Simulation summary

1. chalcopyrite copper gallium diselenide(110) slab, 7.9 Å thin film: MS2 theoretical smallest direct gap 1.307 eV [experiment: bulk CuGaSe2 (chalcopyrite, I-42d): band gap = 1.7 eV]